orthorhombic MgHfB$_4$ (Pmmm), neutral boron vacancy (V$_{\mathrm{B}}$) (site 1 of 2), 24-atom cell, from the pure elements
functional: DFT (PBE)
remark: doubtful: it includes the strain energy of another functional's geometry
formation energy E$_f$: 2.6 eV

LiNO3 (#167), neutral Va_{Li}, relative to the pure elements, supercell of 40 atoms
functional: SevenNet-0+D3(BJ) (machine-learned potential)
formation energy E$_f$: 4.3 eV

monoclinic Al$_4$BAs$_5$ (Cm), neutral aluminum vacancy (V$_{\mathrm{Al}}$) (site 4 of 4), 30-atom cell, from the pure elements
functional: DFT (r2SCAN)
formation energy E$_f$: 4.2 eV

rhombohedral magnesium metasilicate (MgSiO$_3$) (R32), neutral oxygen vacancy (V$_{\mathrm{O}}$) (next to 2 Mg and 2 Si), 40-atom cell, from the pure elements
functional: AM05
remark: doubtful: it includes the strain energy of another functional's geometry
formation energy E$_f$: 6.3 eV

trigonal GeBiSb$_3$Te$_7$ (P3m1), neutral tellurium vacancy (V$_{\mathrm{Te}}$) (site 6 of 7), 36-atom cell, from the pure elements
functional: WC
remark: doubtful: it includes the strain energy of another functional's geometry
formation energy E$_f$: 2.0 eV

rhombohedral ordered In$_{0.5}$Ga$_{0.5}$As$_{0.5}$Sb$_{0.5}$ (R3m), neutral arsenic-on-antimony antisite defect (As$_{\mathrm{Sb}}$), 28-atom cell, from the pure elements
functional: DFT-LDA
remark: doubtful: it includes the strain energy of another functional's geometry
formation energy E$_f$: -0.2 eV

cubic silica (SiO$_2$) (P2$_1$3), neutral oxygen vacancy (V$_{\mathrm{O}}$) (site 2 of 2), 24-atom cell, Si-rich
functional: DFT (PBE)
formation energy E$_f$: 1.0 eV

Sr2HfTiO6 (I4/m), neutral Hf-on-Ti antisite, 40-atom cell, from the pure elements
functional: DFT (PBEsol)
remark: doubtful
formation energy E$_f$: -0.6 eV

cubic hafnium(IV) nitride (Hf$_3$N$_4$) (I$\bar{4}$3d), neutral copper interstitial defect (Cu$_{\mathrm{i}}$), 28-atom cell, N-rich
functional: DFT (PBEsol)
formation energy E$_f$: 2.2 eV

tetragonal hafnium nitride (HfN) (I4/mmm), neutral nitrogen vacancy (V$_{\mathrm{N}}$), under +0.75% of biaxial strain in the (001) plane, 32-atom cell, N-rich
functional: DFT (r2SCAN)
formation energy E$_f$: 3.2 eV

PbSi3C4 (Pmm2), neutral Pb vacancy, 32-atom cell, from the pure elements
functional: DFT (PBEsol)
formation energy E$_f$: 2.5 eV

Ga5AlN4P2 (P3m1), neutral Ga vacancy (site 1 of 5), 36-atom cell, from the pure elements
functional: MACE-MPA-0 (machine-learned potential)
formation energy E$_f$: 0.4 eV

rhombohedral B4C (R-3m), neutral B vacancy (next to 5 B and 1 C), 60-atom cell, C-rich
functional: DFT (PBEsol)
formation energy E$_f$: 4.6 eV

monoclinic Ti$_6$GaAl$_5$ (C2/m), neutral gallium-on-aluminum antisite defect (Ga$_{\mathrm{Al}}$) (site 1 of 3), 36-atom cell, from the pure elements
functional: DFT (PBEsol)
formation energy E$_f$: -0.2 eV

rhombohedral Hf$_2$Ti$_3$CN$_4$ (R$\bar{3}$m), neutral hafnium-on-titanium antisite defect (Hf$_{\mathrm{Ti}}$) (site 1 of 2), 40-atom cell, from the pure elements
functional: DFT (PBEsol)
formation energy E$_f$: 0.0 eV

tetragonal PbTiO3 (P4mm), neutral Ti vacancy, 30-atom cell, from the pure elements
functional: DFT (PBEsol)
formation energy E$_f$: 13.3 eV

monoclinic As$_4$P (Cm), neutral arsenic vacancy (V$_{\mathrm{As}}$) (site 3 of 8), 30-atom cell, P-rich
functional: DFT (PBE)
remark: doubtful: it includes the strain energy of another functional's geometry
formation energy E$_f$: 0.8 eV

WMo3Se6Te2 (P3m1), neutral Te vacancy (site 2 of 2), 36-atom cell, from the pure elements
functional: rVV10
remark: doubtful: it includes the strain energy of another functional's geometry
formation energy E$_f$: 1.2 eV

Mo3ReS8 (Pmm2), neutral Mo vacancy (V(Mo)) (site 3 of 3), relative to the pure elements, supercell of 24 atoms
functional: TPSS
remark: doubtful: it includes the strain energy of another functional's geometry
formation energy E$_f$: 6.4 eV

dhcp copper, neutral oxygen interstitial defect (O$_{\mathrm{i}}$), 36-atom cell, from the pure elements
functional: DFT (PBEsol)
remark: doubtful
formation energy E$_f$: 0.1 eV

SnSiGe2 (P3m1), neutral Sn-on-Ge antisite (site 1 of 6), 36-atom cell, from the pure elements
functional: DFT (r2SCAN)
remark: doubtful: it includes the strain energy of another functional's geometry
formation energy E$_f$: -0.1 eV

monoclinic HfZr$_5$N$_6$ (P2/m), neutral nitrogen vacancy (V$_{\mathrm{N}}$) (site 4 of 4), 24-atom cell, from the pure elements
functional: DFT (r2SCAN)
formation energy E$_f$: 3.5 eV

orthorhombic ordered Al$_{0.75}$In$_{0.25}$P$_{0.25}$As$_{0.75}$ (Amm2), neutral arsenic vacancy (V$_{\mathrm{As}}$) (next to 3 Al and 1 In), 32-atom cell, from the pure elements
functional: SevenNet-l3i5 (machine-learned potential)
formation energy E$_f$: 3.0 eV

rhombohedral PbCdSSe (R3m), neutral selenium vacancy (V$_{\mathrm{Se}}$), 28-atom cell, from the pure elements
functional: MACE-MPA-0 (machine-learned potential)
remark: doubtful: it includes the strain energy of another functional's geometry
formation energy E$_f$: 1.5 eV

tetragonal Li$_4$RhH$_4$ (I4/m), neutral rhodium vacancy (V$_{\mathrm{Rh}}$), 36-atom cell, from the pure elements
functional: DFT (PBEsol)
formation energy E$_f$: 1.7 eV

tetragonal ordered Ga$_{0.5}$Al$_{0.5}$P$_{0.25}$As$_{0.75}$ (P$\bar{4}$m2), neutral gallium vacancy (V$_{\mathrm{Ga}}$), under +0.5% of biaxial strain in the (001) plane (on the ordered crystal's own axes), 32-atom cell, from the pure elements
functional: PET-MAD-S 1.6+D3(BJ) (machine-learned potential)
formation energy E$_f$: 3.9 eV

trigonal ordered SnSSe$_{0.75}$Te$_{0.25}$ (P3m1), neutral selenium vacancy (V$_{\mathrm{Se}}$) (site 2 of 3), 36-atom cell, from the pure elements
functional: DFT-LDA
remark: doubtful: it includes the strain energy of another functional's geometry
formation energy E$_f$: 1.3 eV

platinum disulfide (PtS$_2$), neutral platinum vacancy (V$_{\mathrm{Pt}}$) in a sheet, under +2% of biaxial strain in its plane, 36-atom cell, S-rich
functional: DFT (PBEsol)
formation energy E$_f$: 2.9 eV

monoclinic GeSi$_2$N$_4$ (Pm), neutral silicon-on-germanium antisite defect (Si$_{\mathrm{Ge}}$) (site 2 of 2), 28-atom cell, from the pure elements
functional: WC
remark: doubtful: it includes the strain energy of another functional's geometry
formation energy E$_f$: -2.4 eV

Ga2AlAs3 (Imm2), neutral As-on-Ga antisite, 30-atom cell, from the pure elements
functional: PBEsol+D3(BJ)
remark: doubtful: it includes the strain energy of another functional's geometry
formation energy E$_f$: 2.0 eV

VSeS (P-6m2), neutral Se vacancy (site 2 of 2), 36-atom cell, from the pure elements
functional: MACE-MPA-0 (machine-learned potential)
remark: doubtful: it includes the strain energy of another functional's geometry
formation energy E$_f$: 1.0 eV

tetragonal ordered W$_{0.5}$Mo$_{0.5}$O$_3$ (P4mm), neutral oxygen vacancy (V$_{\mathrm{O}}$) (next to 1 W), 32-atom cell, from the pure elements
functional: optB88-vdW
remark: doubtful: it includes the strain energy of another functional's geometry
formation energy E$_f$: 3.4 eV